Formula; Symmetry; System; Theory; Remark; Result
rhombohedral Al2CS; R3m; (11-20) face, d_slab = 5.2 Å; DFT (LDA); -; electron work function 4.65 eV
monoclinic InGaSeTe; Cm; -; GLLB-SC; -; hole effective mass (harmonic mean over directions) 0.224 m₀
orthorhombic HfO2; Pca21; (100) face, d_slab = 5.3 Å; DFT-PBE; -; "mean nearest-neighbour distance 2.000 angstrom; extent of the slab's atomic coordinates along the surface normal 4.547 angstrom; shortest nearest-neighbor distance 1.983 angstrom"
Janus SnSSe; P3m1; sheet, 4 layers; DFT-HSE06; doubtful; electron affinity 5.56 eV